Within HSE06, Tl3CS3Cl in R3m is found to have a theoretical minimum direct energy gap of 1.47 eV.
Within r2SCAN, RbCdF3 in P6_3mc is found to have a theoretical minimum direct energy gap of 4.72 eV.
Within HSE06, La2ZnO4 in Cmce is found to have a theoretical minimum direct energy gap of 3.28 eV.
Within HSE06, CuZrTaS5 in P2_1/m is found to have a theoretical minimum direct energy gap of 0.85 eV.
Within HSE06, As2Se3 in R-3m is found to have a theoretical minimum direct energy gap of 0.81 eV. When As2Se3 (phase not stated) is measured, the smallest direct gap is 2.2 eV (single crystal, optical absorption and photoconduction).
Within HSE06, Zn3SeS2 in R3m is found to have a theoretical minimum direct energy gap of 2.76 eV.
Within HSE06, BaZn2Cl6 in P2 is found to have a theoretical minimum direct energy gap of 5.86 eV.
Tl4WO5 in P-1 was studied in HSE06, where its theoretical minimum direct energy gap equals 2.36 eV, its theoretical band gap in the presence of spin-orbit coupling equals 2.14 eV, its ρ_calc equals 8.96 g/cc and its ΔE vs. competing phases equals 55 meV per atom.
Within HSE06, CsBa4Nb3O12 in R-3m is found to have a theoretical minimum direct energy gap of 5.99 eV.
Within HSE06, ordered Sc0.5Al0.5N in P3m1 is found to have a theoretical minimum direct energy gap of 4.52 eV.
Within HSE06+D3, NaZrCl4 in P-1 is found to have a theoretical minimum direct energy gap of 1.49 eV, a ρ_calc of 2.96 g/cc and a ΔE vs. competing phases of 47 meV per atom.
Within HSE06, K2NbO3(OH) in Cm is found to have a theoretical minimum direct energy gap of 4.16 eV.
Within HSE06+D3, RbSrSb in Pnma is found to have a theoretical minimum direct energy gap of 2.25 eV and a ρ_calc of 4.17 g/cc.
Within HSE06, NaZnP in P4/nmm is found to have a theoretical minimum direct energy gap of 1.80 eV.
Within r2SCAN+rVV10, Cs2Te3 in Cmc2_1 is found to have a theoretical minimum direct energy gap of 0.92 eV.
Ba(N3)Br in P2_1/m was studied in HSE06, where its theoretical minimum direct energy gap equals 5.22 eV.